With RPBE at r2SCAN's lattice, we obtain for N on Si's site next to S on Si's site in diamond cubic Si (Fd-3m) (charge +1, C3v symmetry) a N–Si separation averaged over 3 neighbours of the defect's nitrogen atom (64-site supercell, single-k-point sampling) of 1.850 Å and a S–Si separation averaged over 3 neighbours of the defect's sulfur atom (64-site supercell, single-k-point sampling) of 2.317 Å.